Simulation summary

BaSrSi4 [I-4m2] by PBEsol -> near-Fermi-level density of states (DOS, window half-width ≈ 0.2 eV) 0.293 states/eV per atom
ordered Ga2Se0.5Te2.5 [Cm], pressure: 4 GPa by vdW-DF2 -> near-Fermi-level density of states (DOS, window half-width ≈ 0.2 eV) 0.344 states/eV per atom
HfNbTi2Si4 [Pmmm] by LAK -> near-Fermi-level density of states (DOS, window half-width ≈ 0.2 eV) 0.497 states/eV per atom
Hf2Ti3CN4 [R3m], -2% biaxial strain in the (0001) plane by PBE -> near-Fermi-level density of states (DOS, window half-width ≈ 0.2 eV) 0.354 states/eV per atom, strain energy 13.75 meV per atom, mean biaxial stress (tension positive) -10.55 GPa
CoNi3CuAl5 [P4mm] by LDA -> near-Fermi-level density of states (DOS, window half-width ≈ 0.2 eV) 0.421 states/eV per atom, DOS spin polarization near E_F 4.76 %, largest single-site spin moment (m_max) 0.330 μB
Mn3Co3Sn2 [P-4m2], (001)-plane biaxial strain: -2.4%, cell clamped out of plane by PBEsol -> near-Fermi-level density of states (DOS, window half-width ≈ 0.2 eV) 1.284 states/eV per atom, DOS spin polarization near E_F -29.66 %, largest single-site spin moment (m_max) 2.781 μB, strain energy 16.75 meV per atom, mean biaxial stress (tension positive) -7.685 GPa
RuO2 [P42/mnm] by r2SCAN -> near-Fermi-level density of states (DOS, window half-width ≈ 0.2 eV) 0.493 states/eV per atom
Ru4Ir3 [R-3m] by LDA -> near-Fermi-level density of states (DOS, window half-width ≈ 0.2 eV) 0.920 states/eV per atom
TiAl [P2/m], under +4.5% shear between [001] and [010] by PBEsol -> near-Fermi-level density of states (DOS, window half-width ≈ 0.2 eV) 0.720 states/eV per atom, strain energy 9.724 meV per atom, σ_shear 4.286 GPa
Hf2ZrTiN4 [Cm], (001)-plane biaxial strain: +1.6%, cell clamped out of plane by PBE -> near-Fermi-level density of states (DOS, window half-width ≈ 0.2 eV) 0.404 states/eV per atom, strain energy 10.32 meV per atom, mean biaxial stress (tension positive) 9.310 GPa
SrHfNi2Sb2 [R3m] by PBEsol -> near-Fermi-level density of states (DOS, window half-width ≈ 0.2 eV) 0.225 states/eV per atom
γ-TiH [P42/mmc], biaxially strained by +3% in the (001) plane by LDA (VWN) -> near-Fermi-level density of states (DOS, window half-width ≈ 0.2 eV) 0.673 states/eV per atom, average Fermi velocity 2.363 10⁵ m/s
TaWSe2Te2 [P3m1], (0001)-plane biaxial strain: +3%, cell clamped out of plane by PBEsol -> near-Fermi-level density of states (DOS, window half-width ≈ 0.2 eV) 0.506 states/eV per atom
Ta2Si [I4/mcm], biaxially strained by +1.5% in the (001) plane by r2SCAN -> near-Fermi-level density of states (DOS, window half-width ≈ 0.2 eV) 0.539 states/eV per atom
CrB-type ZrPt by r2SCAN+rVV10 -> near-Fermi-level density of states (DOS, window half-width ≈ 0.2 eV) 0.382 states/eV per atom, average Fermi velocity 4.849 10⁵ m/s
Ni3Sn4 [C2/m], biaxially strained by +1.6% in the (010) plane by PBEsol -> near-Fermi-level density of states (DOS, window half-width ≈ 0.2 eV) 0.398 states/eV per atom, strain energy 4.555 meV per atom, mean biaxial stress (tension positive) 2.598 GPa